Simulation summary

Within DFT-r2SCAN, Al3 Ga1 Mg2 O8 (R3m) is found to have a ΔHf of -3.08 eV per atom. Pd5 Si2 (C2/c) was studied in optPBE-vdW, where its average volume per atom equals 15.2 Å³/atom.